Computed values

compound & space group & method & mass density [g cm⁻³] & formation energy with respect to competing phases [meV per atom] & cohesive energy [eV per atom] \\
\hline
Li2HfTe3 & C2/m & r2SCAN+rVV10 & 6.23 & 20 & 3.97 \\
Ba$_7$ZnIr$_8$F$_{48}$ (barium zinc iridium fluoride) & P1, no. 1 & r²SCAN & 6.32 & 20 & 4.41 \\